{"compound": "C10H8Br2F2Sb2Pd", "space_group": "P-1", "method": "rVV10", "density of electronic states g(E) within roughly 0.4 eV on either side of the Fermi level [states/eV per atom]": 0.163}
{"compound": "Cu2SiTe3", "space_group": "Cm", "system": "Imm2 order", "method": "LDA", "density of electronic states g(E) within roughly 0.4 eV on either side of the Fermi level [states/eV per atom]": 0.177}